First-principles data

| Crystal | Space group | Functional | Result |
|---|---|---|---|
| TiV₂C₂ | R-3m | DFT-r2SCAN | shear modulus 139 GPa; tensile modulus 349 GPa; Poisson's ratio 0.25; D_calc 5.46 g/cm³; bulk modulus B 237 GPa; A^U 0.48 |
| Pd₁₅Sn₄Sb | P4/mmm | DFT-r2SCAN | average Bader volume of Pd 16.1 Å^3; average Bader volume of Sn 15.6 Å^3; average Bader volume of Sb 17.0 Å^3 |
| CsKCuAs | P2₁/m | r²SCAN+rVV10 | E_form -0.45 eV per atom |
| Ni₃OF₅ | P1 | r²SCAN+U | Pugh ratio (K/G) 2.84; vl 6.11 km s⁻¹; S-wave velocity VS 2.99 km s⁻¹; Debye-averaged speed of sound 3.36 km s⁻¹; T_Debye 450 K; minimum lattice thermal conductivity κ_min 1.4 W/m·K |